Computed values

When ZnSe (F-43m) with As on 6.25% of the Se sites (1.4×10²¹ cm⁻³) (periodic array of neutral dopants, at the undoped r2SCAN lattice, no spin-orbit coupling) is calculated with HSE06 on r2SCAN geometries (remark: not checked against measurements), the unfolded spectral weight at the Fermi level is 60 %, the contribution of arsenic orbitals to the band on the Fermi surface (FS) is 20 % and the Fermi-surface band character from the original atom on the dopant site, before substitution is 5.0 %.
We ran LAK on r2SCAN+rVV10 geometries on 2H-WSe2 (P63/mmc) with V on 12.5% of the W sites (2.0×10²¹ cm⁻³) (bulk layered crystal, periodic array of neutral dopants, at the undoped r2SCAN+rVV10 lattice, no spin-orbit coupling) (remark: not checked against measurements; the band is ill-defined at some k-points) and found that its unfolded spectral weight at the Fermi level is 78 %, its contribution of vanadium orbitals to the band on the Fermi surface (FS) is 26 % and its Fermi-surface band character from the original atom on the dopant site, before substitution is 9.3 %.